Computed values

| Compound | Space group | Case | Method | Electron work function [eV] |
|---|---|---|---|---|
| Zr2O | No. 164 | (11-20) slab, 8.2-Å-thick slab | hybrid DFT (HSE06) | 2.8 |
| InSnSb | P63mc | (11-20) surface, 8.5 Å film | SOGGA | 4.1 |